According to r2SCAN+D3(BJ), triclinic C₁₀H₁₄O₄Pt (P1̄) (remark: doubtful) has an orientationally averaged effective hole mass (harmonic average) of 2.438 m₀. According to r²SCAN, Cd5OTe4 (I-4m2) (-2.4% uniaxial strain along [001]) has an a-axis lattice constant of 4.526 Å, a unit-cell parameter c of 29.22 Å, a ρ of 6.037 g/cm³, a mean NN distance of 2.670 Å, a d_min(Cd–first shell) of 2.334 Å and a maximum first-shell bond length around cadmium of 2.815 Å.